{"compound": "Ga9In2Mg", "space_group": "P4/mmm, No. 123", "system": "V_In× center, 24-atom cell, from the pure elements", "method": "PET-OMAD-S (machine-learned potential)", "E_form [eV]": 0.3}
{"compound": "Ba3Sr5Ti8O24", "space_group": "P4/mmm", "system": "neutral Sr vacancy (site 4 of 4), 40-atom cell, from the pure elements", "method": "PBEsol", "E_form [eV]": 8.9}